DFT results

1. a free-standing (101) film of 8 cation layers cut from polar orthorhombic (Pca21) ZrO2, polar axis c, with 3 × (O replaced by 2 F) on each face per 37 Å² cell: r2SCAN+rVV10 (remark: not checked against measurements; it may have no barrier to the lower form; only metastable) fraction of the bulk polar displacement present at the slab centre, along the bulk polar direction 61 %, mid-slab polar offset of cations from anions in the direction of the positive surface 0.097 Å